Calculated properties

Calculations on As7B2Ga2In3 (R3m, rhombohedral) (constrained to the In3Ga2B2P7 lattice) with PET-OMAD-S (machine-learned potential) (remark: without LO-TO splitting) yield a highest Γ-point phonon frequency of 670 cm^-1.
With LAK, we obtain for Sc2CuAgSe4 (Cm) (at 6 GPa) a theoretical band gap of 1.09 eV.
Calculations on K2MoOF5 (I4mm) with BEEF-vdW yield a largest atomic spin magnetic moment of 0.880 μB.
With r²SCAN, we obtain for CsRbTe (P4/nmm, tetragonal) (+3% equibiaxial strain in (001)) a theoretical smallest direct gap of 2.230 eV.